Calculated properties

Formula  Space group  Case  Method  Remark  Result
an O vacancy in amorphous In-Ga oxide (In:Ga = 2:1)  -  180-atom sample no. 4  DD-PBE0 + transition-state theory with r²SCAN prefactors  a learned potential made the glass; not checked against measurements  log10 of the defect diffusivity in cm²/s, charge +2, 100 °C -21.3; log10 of the defect diffusivity in cm²/s, charge +2, 200 °C -17.0; log10 of the defect diffusivity in cm²/s, charge +2, 300 °C -14.2; log10 of the defect diffusivity in cm²/s, charge +2, 400 °C -12.3
L12 TiRh3  -  r2SCAN structure  r2SCAN meta-GGA  -  v_F (Fermi-surface average) 5.56 ×10⁵ m/s
TaN  P-6m2  WC-type structure, in compression along [10-10], other stresses relaxed  r2SCAN meta-GGA  -  transverse strain perpendicular to the loading direction and to [-12-10] at 0.8% compressive strain 0.1 %; transverse strain perpendicular to the loading direction and to [-12-10] at 2% compressive strain 0.3 %; transverse strain perpendicular to the loading direction and to [-12-10] at 4% compressive strain 0.5 %; transverse strain perpendicular to the loading direction and to [-12-10] at 6% compressive strain 0.8 %; transverse strain perpendicular to the loading direction and to [-12-10] at 8% compressive strain 1.1 %; transverse strain perpendicular to the loading direction and to [-12-10] at 10% compressive strain 1.3 %
reaction Cu(dmap)2* → Cu(dmap)* + dmap* on Al-terminated θ-CuAl2(001) precovered with 3.8 CH3 per nm²  -  1.83 nm² cell, dmap: 1-dimethylamino-2-propoxide  RPBE//rev-vdW-DF2  the saddle has no imaginary mode on a rigid slab; the surface itself rearranges; the layer rearranges into a higher form than its reference, and a lower one may exist; the search may have missed a lower arrangement of the layer; it binds differently on the clean surface  transition-state destabilisation relative to the clean surface, both energies referenced to the gas (positive = less stable) 1.04 eV
appearance of O⁺ from gaseous CrOF under electron impact (co-products: CrF + 2 e⁻)  -  -  r²SCAN-D4//ωB97X-D3(BJ)  not checked against measurements  thermodynamic threshold energy at 0 K 19.06 eV
amorphous SiO2 with 4.1×10¹⁴ OH/cm²  -  methoxo(methyl)bis(methylcyclopentadienyl)hafnium adsorbed on a full inhibitor layer of bis(dimethylamino)dimethylsilane (bound by SiMe2(NMe2)2 + H* → SiC4H12N* + C2H7N; 2.1 per nm²), 1.45 nm² cell, gas at 10 Pa  transition-state theory on r²SCAN+rVV10  not checked against measurements; one patch of a glass that a learned potential made; the slab has a lower form; with estimated vibrations  log10 of the equilibrium fractional coverage of the molecular (non-dissociated) precursor state at 250 °C, ignoring its reactions -7.0
Ti on the Al site at the Σ5 (310)[001] symmetric tilt grain boundary of L1_2 Al3Sc  -  0.95 solute atoms per nm²  r2SCAN meta-GGA  not checked against measurements  segregation energy at the most favourable site relative to the corresponding bulk Al3Sc site, negative if bound -1.29 eV
In-Ga-Zn oxide (amorphous, 3:2:1 metal atomic ratio)  -  O atom (bonded to 2 Ga at 1.81 to 1.83 Å), defect-free, quenched sample 1  LAK on r²SCAN geometries  such values missed their lab check; a learned potential made the glass  ¹⁷O quadrupole coupling C_Q (eQV_zz/h) 4.60 MHz
C  Fd-3m  Mo on C's site  r²SCAN with HSE06 band edges  not converged with the cell's size; such peaks were too low in GaN  emission peak energy for radiative hole capture in charge state -1 4.05 eV
F + Cs system (two neutral atoms in free space)  -  lowest electronic state found, classical scattering by the repulsive part of the potential, by centre-of-mass energy  scalar-relativistic MP2  not checked against measurements  σ_MT(E = 100 eV) 3.28 Å²; σ_MT(E = 300 eV) 2.04 Å²; σ_MT(E = 1000 eV) 1.00 Å²; σ_MT(E = 3000 eV) 0.464 Å²
gaseous RhF(CO)3⁺  -  doublet, cation of: tricarbonylfluororhodium  ωB97X-D3(BJ)  -  Rh–F interatomic distance 1.898 Å; length of the shortest bond between central Rh and ligand C 1.974 Å; largest Rh–C separation between centre and ligand 2.024 Å; smallest C–Rh–C bond angle 94 degrees; maximum bond angle θ(C-Rh-C) 172 degrees; minimum C-Rh-F angle 86 degrees
β-Si3N4(0001) with 6.0 F and 6.0 NH per nm²  -  etch step (*N)2SiF2 + HF(g) → (*N)SiF3 + *NH (HF breaking the Si-N back bond; once the site has reacted with 1 HF; the site also has a dative bond to *NH2), 1.50 nm² cell  r²SCAN+rVV10  other bonds change too  ZPE correction to the reaction energy (separated reactants → product) 0.09 eV
single S-for-Ni substitution 3.8 Å under the terminating Si plane of NiSi2(111)  -  S relaxes off the site  RPBE on rescaled rev-vdW-DF2 geometries  the same calculation in rev-vdW-DF2 missed its lab check on pure metals  E_f(S_Ni) referenced to H2S(g) − H2(g) and to FM bulk Ni 4.17 eV
c-Si  -  substitutional Sc dopant (ScSi), charge 0, spin 1/2, about Cs symmetry, nucleus: Si with 4 Si at 2.35 to 2.36 Å, 3.39 Å from the atom with the most spin, mean of 3 alike  PBEsol on HSE06 geometries  sensitive to the k-mesh; rough, as it's sensitive to the k-mesh; the isotropic part lacks core polarization  A_iso(²⁹Si) -10.2 MHz; anisotropic ²⁹Si hyperfine constant b (A∥ = a + 2b) -2.70 MHz
clean (0001) facet of Ru  -  reaction [C6H17N2Si]* + HfCp2Cl2 → Cl* + [C6H17N2Si]Hf(C5H5)2Cl* (HfCp2Cl2 = dichlorobis(cyclopentadienyl)hafnium) at a full inhibitor layer of bis(dimethylamino)dimethylsilane (bound by SiMe2(NMe2)2 → SiC6H17N2* + ½ H2; 1.9 per nm²), 1.57 nm² cell  r²SCAN+rVV10  not checked against measurements  reaction energy from the separated reactants to the adsorbed products 0.33 eV
He + Ge system (two neutral atoms in free space)  -  lowest electronic state found, relative to the separate atoms  scalar-relativistic ωB97M-V  not checked against measurements  energy relative to the separated atoms at R = 0.7 Å 54.58 eV; energy relative to the separated atoms at R = 0.8 Å 33.21 eV; energy relative to the separated atoms at R = 0.9 Å 20.43 eV; energy relative to the separated atoms at R = 1 Å 12.77 eV; energy relative to the separated atoms at R = 1.1 Å 8.123 eV; energy relative to the separated atoms at R = 1.2 Å 5.270 eV